Calculated properties

Compound & Space group & Functional & Result \\
\hline
YZr2N3 & #139 & r²SCAN & min. optical phonon freq. at Γ (imag. as negative) 177.0 1/cm \\
Hf6Nb2VIn3 & Cmmm & optPBE-vdW & DOS within ~0.4 eV of EF 0.971 states/eV per atom; electron spin polarization in an energy window around EF -12.27 % \\